InAlPo2 in I4/mcm by PET-MAD-S 1.6 (machine-learned potential) -> energy of formation -0.26 eV per atom
Ba2Se3(010) surface in P-1, t_film = 19.6 Å by DFT (PBEsol) -> electron affinity 2.07 eV
BaAu2SnSe4 in I222 by DFT (PBEsol) -> mean electron mass 0.43 electron masses
ZrSe2 in P63/mmc, neutral Se vacancy (VSe) (site 2 of 2), supercell of 36 atoms, under selenium-rich conditions by MACE-MPA-0+D3(BJ) (machine-learned potential) -> defect formation energy 2.48 eV
Ta6MoC7 in C2/m by HSE12+SOC -> density of states within about 0.4 eV of the Fermi level 0.252 states/eV per atom
Sr2NiO3Cl(100) surface in P4/nmm, t_film = 7.6 Å by hybrid DFT (HSE06) -> electron affinity 4.66 eV
Mg5ZnIn2 in C2/m by HSE12 -> density of states within about 0.4 eV of the Fermi level 0.320 states/eV per atom
Ga3AlN3P in P3m1, neutral N vacancy (VN) (site 2 of 6), 48-atom supercell by DFT (r2SCAN) -> density of states within about 0.4 eV of the Fermi level 0.106 states/eV per atom
Ru5Rh(010) surface in Cm, t_film = 8.1 Å by PET-OMat-S (machine-learned potential) -> surface energy 3.14 J/m²
ZrIr3B4 in P63/m, O at the B position (OB) (6-fold site), 1/16 substitution by DFT (PBEsol) -> substitution energy 0.56 eV
AgRa2ReO6 in Fm-3m by DFT (PBEsol) -> energy of formation -1.99 eV per atom
Cu2SnS3, slab model of the (010) surface, ≈11-Å-thick layer, indices in the ordered crystal's lattice basis by hybrid DFT (HSE06) (remark: doubtful) -> calculated smallest direct gap 0.869 eV
Ag2Cu in P4/nmm by DFT-LDA (remark: doubtful: it includes the strain energy of another functional's geometry) -> energy of formation 0.06 eV per atom
NbPt2 in Immm, Cd at the Nb position (CdNb), 1/9 substitution by PET-OMat-S (machine-learned potential) -> substitution energy 2.10 eV
CaZnO2 in Pnma, neutral O vacancy (VO) (6-fold site), 32-atom supercell by DD-RSH-CAM -> calculated widest gap near the Fermi level 3.467 eV, calculated gap between filled and empty levels 3.467 eV
Ca2MgCu4Si3 in P-4m2, Bi at the Si position (BiSi) (4-fold site), 1/12 substitution by DFT (r2SCAN) -> substitution energy 0.13 eV
SrCa2LaIr in P2/m by DFT (PBEsol) -> density of states within about 0.4 eV of the Fermi level 0.743 states/eV per atom
Cu4Al4TeSe3S4 in P1 by DFT (PBEsol) -> energy of mixing from CuAlSeS and CuAlTeS in the P-4 structure 4.237 meV/atom
Al7BSb8 in Imm2 by DFT (PBEsol) (remark: doubtful: the gap is so narrow that the bands may be inverted) -> hole mass (harmonic mean over directions) 0.316 m_e
Nb3S in C2 by DFT (r2SCAN) -> density of states within about 0.4 eV of the Fermi level 0.582 states/eV per atom
In4Al3P5Sb2 in Cm, neutral In vacancy (site 3 of 4), 42-atom cell, from the pure elements by AM05 (remark: doubtful: it includes the strain energy of another functional's geometry) -> defect formation energy 2.20 eV
Ga2AlAs3 in P21 by DFT (PBEsol) -> calculated widest gap near the Fermi level 0.898 eV, calculated gap between filled and empty levels 0.898 eV
Cu4Ge2SeS5 in P1 by DFT (r2SCAN) -> energy of mixing from Cu2GeSe3 and Cu2GeS3 in the Cc structure 8.117 meV/atom
TiSiC2 in R3m, (11-20) surface, 4.8 Å film by hybrid DFT (HSE06) -> electron affinity 4.13 eV
MoMnAs, slab model of the (110) surface, ≈8-Å-thick layer, indices in the ordered crystal's lattice basis by DFT (r2SCAN) (remark: doubtful) -> largest spin moment on one atom 3.091 μB
TaIr7 in Fm-3m, neutral H at an interstitial site (H_i), 32-atom supercell by DFT (PBEsol) -> density of states within about 0.4 eV of the Fermi level 0.709 states/eV per atom
Ta3CrAl2C2 in P3m1, neutral Cr on the Al site (CrAl) (12-fold site), 32-atom supercell by DFT (PBEsol) -> density of states within about 0.4 eV of the Fermi level 0.524 states/eV per atom, spin polarisation near the Fermi level 3.52 %, net spin moment of the cell 2.21 μB, largest spin moment on one atom 2.431 μB
FeCr2Se4(010) surface in C2/m, t_film = 9.0 Å by HSE12 -> electron affinity 4.86 eV
HfTiCo2Cu2Al2 in P-4m2, neutral Al on the Cu site (AlCu), 32-atom supercell by hybrid DFT (HSE06) -> density of states within about 0.4 eV of the Fermi level 0.508 states/eV per atom
SnCdSe2 in P4/mmm, In at the Cd position (InCd), 1/8 substitution by DFT (r2SCAN) -> lattice constant a 4.148 Å, lattice constant c 5.861 Å, mean distance from the doped site to its 6 nearest neighbours 3.049 Å, change in volume per atom 0.714 %
Rb2RuCl4Br2(100) surface in I4/mmm, t_film = 7.1 Å by hybrid DFT (HSE06) -> largest spin moment on one atom 1.547 μB
SrCaCu2Cl8 in I422 by vdW-DF2 -> reflectance at 589 nm 12.97 %, refractive index at 589 nm 1.985, extinction coefficient at 589 nm 0.461, refractive index at 193 nm 2.436, extinction coefficient at 193 nm 0.805